Simulation summary

crystal	symmetry	case	functional	remark	substitution energy [eV]
Ge8 Nb1 Ti3	C222, #21	Hf replacing Ti (Hf_Ti) (site 2 of 2), substitution level 1/6	DFT (PBEsol)	-	0.03
chalcopyrite ZnSnSb2	-	Na replacing Zn (Na_Zn), substitution level 1/8	hybrid DFT (HSE06)	doubtful: it includes the strain energy of another functional's geometry	1.17
Al1 Cu4 Zn1	C2/m, #12	Cd replacing Zn (Cd_Zn), substitution level 1/6	DFT (r2SCAN)	-	0.74
Cd2 P3 Sb1 Sn2	C2, #5	Se replacing P (Se_P) (site 2 of 2), substitution level 1/12	BEEF-vdW	doubtful	-0.32
BaPtGe3	I4mm	Bi substituting for Ge (5-fold site), 1 in 15	r2SCAN+SOC	doubtful: it includes the strain energy of another functional's geometry	0.43
As4 Cd2 Ge1	Pnma, #62	Pb replacing Cd (Pb_Cd), substitution level 1/8	mBEEF	doubtful: it includes the strain energy of another functional's geometry	0.89
Ca1 Ir1 Mg2	Cmcm, #63	In replacing Mg (In_Mg), substitution level 1/16	rMS-RPBEl	doubtful: it includes the strain energy of another functional's geometry	-0.40
Mo1 S3 Te1 Ti1	P3m1, #156	Bi replacing Mo (Bi_Mo) (next to 6 S), substitution level 1/6	rev-vdW-DF2	-	3.70